First-principles data

wurtzite gallium(III) nitride, Al-for-Ga substitution adjacent to a Mg-for-Ga substitution, charge 0, spin 1/2, about C1 symmetry, nucleus: N with 3 Ga at 1.90 to 1.91 Å and 1 Mg at 2.05 Å, with the most spin / r2SCAN on HSE06 geometries (remark: may not be the lowest state of this charge; not fully relaxed; the cell is far too small for this state) / e²Qq/h (¹⁴N) -1.55 MHz / local spin population from Voronoi analysis 0.047 electrons
zinc-blende gallium(III) arsenide, N at an interstitial site, charge -1, Cs symmetry, atom: the defect's N, with 1 As and 2 Ga as neighbours / r2SCAN / largest eigenvalue of the on-site force-constant matrix (all other atoms held fixed) 30.7 eV/Å² / on-site IFC (intermediate axis, other atoms fixed) 17.8 eV/Å² / on-site force constant along the softest direction (all other atoms fixed) 1.00 eV/Å²
α-cristobalite SiO2(101) with 4.9 single silanols per nm², band of the C-C stretch of CH3 bonded to C (mixed with the N-C stretch of CH2 bonded to C and N; rock of CH3 bonded to C; the lower in wavenumber of 2 such; one mode per cell) at the reacting site before the step O-Hf(NEtMe)(OH)2* + H2O → O-Hf(OH)3* + HNEtMe (earlier: Hf(NEtMe)4 binds at O-H and loses NEtMe as HNEtMe, then H2O replaces the grafted group's NEtMe with OH, releasing HNEtMe (twice)), 1.6 nm² cell / rev-vdW-DF2 (remark: not checked against measurements) / out-of-plane IR intensity per cell 23 km/mol
orthorhombic disilicon dinitride oxide (Si2N2O) in #36, B-for-Si substitution adjacent to a P-for-Si substitution, in its lowest form at each charge / DD-r2SCAN (remark: the pair may not be bound; not checked against measurements) / minimum eigenvalue of the elastic dipole tensor P(q = -2), electron chemical potential at the VBM (positive for a defect that expands the host) -8.8 eV / middle of the three eigenvalues of the elastic dipole P, charge state q = -2, Fermi level pinned at the VBM, P > 0 for expansion 1.3 eV / highest principal component of the elastic dipole tensor, P_max (charge state -2, Fermi level at the valence band maximum, positive for expansion of the host) 8.5 eV
ZrF2 on aluminum-terminated D0₂₃-structured ZrAl3(110) / rev-vdW-DF2 / adsorbate net charge from Bader charge analysis 0.00 e / Δφ on adsorption at 1.47 nm² per adsorbate 0.26 eV / highest harmonic wavenumber of the adsorbate 606 cm-1
interstitial hydrogen in amorphous indium silicon zinc oxide (In:Si:Zn = 3:1:2), 145-atom sample no. 2 / r2SCAN + transition-state theory (remark: a learned potential made the glass; not checked against measurements) / ratio of proton to deuteron diffusivity at 100 °C 2.2 / ratio of proton to deuteron diffusivity at 200 °C 2.0 / ratio of proton to deuteron diffusivity at 300 °C 1.8 / ratio of proton to deuteron diffusivity at 400 °C 1.6
Ga vacancy near the interface of Al2O3 on the Ga-terminated surface of GaAs(001), 6.1 Å into the GaAs from interface 1, the upper cation-terminated (001) face of GaAs against Al2O3, at a site bonded to 4 As / HSE06 (remark: one site in one model; not converged with the cell's size; a broken-symmetry spin state; this method missed its lab check) / spacing of the (q/q−1) and (q+1/q) charge transition levels, U_eff = ε(q/q−1) − ε(q+1/q), at q = -2 0.43 eV
Si on C's site near the interface of SiO2 on 4H-SiC(1-100), 5.6 Å into the 4H-SiC from interface 2, at a site bonded to 4 Si / HSE06 (remark: one site in one model; this method missed its lab check) / isotropic hyperfine coupling constant A_iso of the 29Si nucleus with the most spin density, charge state +1 -5.2 MHz
indium-doped HfO2 in the polar Pca2_1 phase, In on 6.25% of cation sites with compensating V_O on 1.56% of O sites, clamped to the polar phase's (111) plane at 0% biaxial strain, in its own lowest orientation, one quasi-random Hf30In2O63 cell / HSE06 on r2SCAN+rVV10 geometries (remark: not checked against measurements) / highest occupied level relative to that of the polar Pca2_1 film, aligned at the anions 0.00 eV / ΔE_CBM vs polar Pca21 film (anion alignment) 0.00 eV
zincite (zinc(II) oxide), Ag-for-Zn substitution adjacent to an O-site vacancy, charge +2, spin 1/2, about Cs symmetry, nucleus: O with 4 Zn at 1.90 to 2.08 Å, 3.02 Å from the atom with the most spin / r2SCAN on HSE06 geometries (remark: in a test radical the isotropic part was over 25% off the all-electron value) / isotropic ¹⁷O hyperfine constant A_iso -12.4 MHz / anisotropic ¹⁷O hyperfine coupling constant b (A∥ = a + 2b) -2.25 MHz
InAs (111)B (clean, 2x2 reconstruction), reaction AsH2C(CH3)3(g) → AsHC(CH3)3* + H* (dissociative adsorption) at two atoms of one trimer (bare As and bare As), 1.92 nm² cell / r2SCAN+rVV10 (remark: this method missed its lab check on barriers) / forward reaction barrier from the adsorbed state 1.87 eV / transition-state energy relative to the separated reactants 1.43 eV / reverse reaction barrier 1.81 eV / energetic span δE, max(Ej − Ei) with state j after state i 1.87 eV
adsorbate-free Si(001)-(2x1), band of the scissor of SnH2 bonded to Ge (one mode per cell) at the reacting site after the step SnH4(g) → SnH3* + H* (at neighbouring atoms of two dimers in one row (bare Si and bare Ge)), 2.4 nm² cell / PBEsol (remark: the product may have lower forms) / harmonic frequency ω 647 cm-1
bare Mo(110), ordered monolayer of the alcohol C10H5F17O (R-OH → RO* + ½ H2, R = 1H,1H,2H,2H-perfluorodecyl), 2.38 molecules per nm², 1 per cell / r2SCAN+rVV10 on rev-vdW-DF2 geometries (remark: this kind of calculation missed its lab check; such changes were mostly too negative) / work-function modification Δϕ due to the coating -0.73 eV
glassy HfSiO4, reaction Si-O + H2S → Si-SH + H-O of one molecule with one Si-O bond, at one 1.63 Å bond picked for a low transition state, with the attacked Si bonded to 4 O, and the leaving O to 1 Si and 1 Hf at an angle of 121° to the bond / transition-state theory on r2SCAN+rVV10 (remark: not checked against measurements; a learned potential made the glass; other bonds change too; the search is unsure in glasses with a metal; the highest of 2 saddles; rough, as the saddle's unstable mode wasn't resolved; no tunnelling or back reaction) / log10 per-bond rate (s⁻¹, equilibrated with 1 bar of gas, 400 °C) -3.5 / log10 per-bond rate (s⁻¹, equilibrated with 1 bar of gas, 900 °C) 0.2
individual Ni adatom on Ir(111) at +3% (tensile) in-plane biaxial strain / RPBE (remark: the same calculation in r2SCAN+rVV10 missed its lab check on metal adatoms) / adsorption energy relative to the free atom (negative = bound) -3.746 eV
gaseous Se(OH)2, name: dihydroxoselenium / binary-encounter-Bethe (BEB) theory on G0W0 levels//ωB97X-D3(BJ) (remark: not checked against measurements) / electron-impact ionization rate constant (Maxwellian EEDF, Te = 2 eV) 2.7e-16 m³/s / electron-impact ionization rate constant (Maxwellian EEDF, Te = 3 eV) 1.9e-15 m³/s / electron-impact ionization rate constant (Maxwellian EEDF, Te = 5 eV) 1.1e-14 m³/s / electron-impact ionization rate constant (Maxwellian EEDF, Te = 10 eV) 5.6e-14 m³/s
substrate-free ZrO2 film 6 cation layers thick, cut parallel to the (110) plane of the tetragonal P42/nmc crystal, indexed on a 3.6 × 3.6 × 5.2 Å cell, with 1 HCl taken up on each face per 26 Å² cell / one-shot HSE06 on r2SCAN+rVV10 orbitals and geometries (remark: not checked against measurements; the bare film is only metastable; it may have no barrier to the lower form; only metastable) / average adsorption energy E_ads per HCl molecule, referenced to the clean slab (negative if favourable) -1.608 eV
β-ZrF4(100) decorated with a single ZrF4 unit, reaction Zr(NH2)* + 3 F* → ZrF3(NH2)(g) at the added Zr atom (originally bonded to 6 F), 1.54 nm² cell / RPBE//r2SCAN+rVV10 (remark: not checked against measurements) / energy cost of releasing the etch product from the surface into the gas phase 0.24 eV
amorphous Ta3N5 with one added Ir atom, mean over cells' lowest sites / r2SCAN (remark: not checked against measurements; a learned potential made the glass; charge or spin leaves the guest in some cells; a charge between them is left out, as it didn't stay on the guest) / trap level Et − Ev (1+/1-) 1.36 eV
Me-amd-covered Co/Si-terminated CoSi2(110), 1.62 nm² cell, Me-amd: N,N'-dimethylacetamidinate / rev-vdW-DF2 (remark: a forced packing, past saturation) / Φ(θ = 4.3 nm⁻²) 2.08 eV / average Bader charge per adsorbate at a coverage of 4.3 nm⁻² -0.80 e / Φ(θ = 4.9 nm⁻²) 1.88 eV / average Bader charge per adsorbate at a coverage of 4.9 nm⁻² -0.78 e
zinc-blende SiGe, Ag-for-Si substitution, an ordered alloy, charge -1, spin 1, about C3v symmetry, nucleus: Si with 4 Ge at 2.40 Å, 7.84 Å from the atom with the most spin, mean of 6 alike / PBEsol on HSE06 geometries (remark: the ground state is unsure; the isotropic part lacks core polarization) / isotropic part of the ²⁹Si hyperfine tensor -6.12 MHz / anisotropic HF interaction constant b for ²⁹Si (defined by A∥ = a + 2b) -1.25 MHz
diamond-cubic germanium in #227, substitutional Er atom, charge +1, Er relaxed off the site / r2SCAN (remark: rough, as its electronic state depends on the k-points; its structure depends on the supercell's size) / Er off-site displacement Δr 0.82 Å
α-aluminum oxide, Mg-for-Al substitution adjacent to an Y-for-Al substitution, charge +2, spin 3/2, about C1 symmetry, nucleus: Mg with 5 O at 1.89 to 2.41 Å, part of the defect, 2.52 Å from the atom with the most spin / HSE06 (remark: the isotropic part lacks core polarization) / ²⁵Mg isotropic hyperfine coupling constant 1.55 MHz / b(²⁵Mg) = (A∥ − a)/2 -0.06 MHz
sigma-5 (210)[001] symmetric tilt grain boundary in fcc Cu with V impurity, one solute atom per 0.86 nm² / RPBE (remark: the same calculation in r2SCAN missed its lab check) / lowest segregation energy, referenced to a substitutional site in bulk Cu (negative values favour segregation) -0.17 eV